{"formula": "gaseous MoCpMe⁻", "case": "doublet, anion of: (cyclopentadienyl)(methyl)molybdenum", "xc": "ωB97M-V//ωB97X-D3(BJ)", "electronic energy of the sextet relative to the doublet [eV]": 0.20, "relative electronic energy of the quartet state (doublet = 0) [eV]": 0.49}
{"formula": "gaseous NiO2⁺", "case": "doublet, cation of: nickel dioxide", "xc": "ωB97M-V//ωB97X-D3(BJ)", "remark": "spin-contaminated", "electronic energy of the sextet relative to the doublet [eV]": 0.15}
{"formula": "gaseous FeI2(CO)3⁺", "case": "doublet, rearranged, cation of: tricarbonyldiiodoiron", "xc": "PBE0-D3(BJ)//ωB97X-D3(BJ)", "remark": "a ground state's spin is unsure; lacks the spin-orbit correction", "electronic energy of the sextet relative to the doublet [eV]": 0.17}
{"formula": "gaseous MoCpBr⁻", "case": "doublet, anion of: bromo(cyclopentadienyl)molybdenum", "xc": "PBE0-D3(BJ)//ωB97X-D3(BJ)", "electronic energy of the sextet relative to the doublet [eV]": 0.07}
{"formula": "gaseous MnCl(CO)5⁺", "case": "doublet, cation of: pentacarbonylchloromanganese", "xc": "B2GP-PLYP-D3(BJ)//ωB97X-D3(BJ)", "remark": "a ground state's spin is unsure", "electronic energy of the sextet relative to the doublet [eV]": 0.04}